Computed values

PS₂Se₃Y₆(010) surface (C2/m), d_slab = 11.8 Å by DFT-PBEsol → surface formation energy 1.06 J/m²
Hf3AuGa3 (C2/m), (001) surface, 12.5 Å film by DFT-PBEsol → surface formation energy 2.11 J/m²
Pt₂Sc₃(101̄0) surface (P3̄m1), d_slab = 3.9 Å by SCAN+rVV10 (remark: doubtful: it includes the strain energy of another functional's geometry) → surface formation energy 2.03 J/m²
Co₂P₂Zr(112̄0) surface (P3̄m1), d_slab = 7.3 Å by SevenNet-l3i5 (machine-learned potential) → surface formation energy 1.73 J/m²
SnY₂Zn(010) surface (P2₁/m), d_slab = 8.4 Å by DFT (r2SCAN) → surface formation energy 1.15 J/m²
Ca₄Ga₂N(101) surface (I4₁/amd), d_slab = 9.3 Å by PET-OMAD-S (machine-learned potential) → surface formation energy 0.60 J/m²
CoNiSnZr(110) surface (F4̄3m), d_slab = 6.6 Å by DFT (r2SCAN) → surface formation energy 1.51 J/m²
Hf₄InSn(101) surface (P4/mcc), d_slab = 4.3 Å by hybrid DFT (HSE06) (remark: doubtful: it includes the strain energy of another functional's geometry) → surface formation energy 1.58 J/m²
MgNi₅P₂(010) surface (Immm), d_slab = 15.9 Å by DFT (r2SCAN) → surface formation energy 1.80 J/m²
L21 HfPd₂Sn(110) surface, d_slab = 6.9 Å by optB88-vdW (remark: doubtful: it includes the strain energy of another functional's geometry) → surface formation energy 1.33 J/m²
AgCo₂(101̄1) surface (P3̄m1), d_slab = 4.5 Å by DFT (r2SCAN) → surface formation energy 1.48 J/m²
CoSc₂Si₂(100) surface (P4/mbm), d_slab = 6.1 Å by hybrid DFT (HSE06) (remark: doubtful: it includes the strain energy of another functional's geometry) → surface formation energy 1.90 J/m²
CrN(101) surface (I4/m), d_slab = 8.5 Å by DFT (LDA) (remark: doubtful: it includes the strain energy of another functional's geometry) → surface formation energy 1.93 J/m²
PdTa₅W₄(110) surface (P4/mmm), d_slab = 9.1 Å by hybrid DFT (HSE06) (remark: doubtful: it includes the strain energy of another functional's geometry) → surface formation energy 2.93 J/m²
O₂Pb(001) surface (Pnma), d_slab = 8.5 Å by AM05 (remark: doubtful: it includes the strain energy of another functional's geometry) → surface formation energy 0.93 J/m²
Ga3Al2As5 (I-4m2), (100) surface, 8.0 Å film by DFT (LDA) (remark: doubtful: it includes the strain energy of another functional's geometry) → surface formation energy 0.85 J/m²